Simulation summary

Compound  Space group  System  Theory  Remark  ²⁷Al isotropic hyperfine coupling constant [MHz]  Axial part b of the aluminum-27 hyperfine interaction (A∥ = A_iso + 2b) [MHz]
wurtzite AlN  P63mc, no. 186  germanium–zinc complex (GeAl–ZnAl), charge -1, spin 1/2, about C1 symmetry, nucleus: Al with 4 N at 1.89 to 1.90 Å, 5.21 Å from the atom with the most spin  HSE  this charge is never the stable one; the isotropic part lacks core polarization  13.3  0.48
α-Al2O3  R-3c  Mg on Al's site next to Zr on Al's site, charge -1, spin 1/2, about C1 symmetry, nucleus: Al with 6 O at 1.84 to 2.01 Å, 3.52 Å from the atom with the most spin  DD-PBE0 on HSE06 geometries  the isotropic part lacks core polarization  22.8  1.33